Computed values

Pb2HgSeTe2 [I4mm]; PET-OMat-S (machine-learned potential) (remark: without LO-TO splitting); highest phonon wavenumber at q = 0 (without LO–TO splitting): 117 cm⁻¹
monoclinic Sc3InN4 [C2/m]; DFT-PBE; reciprocal of the direction-averaged inverse hole effective mass: 0.571 m_0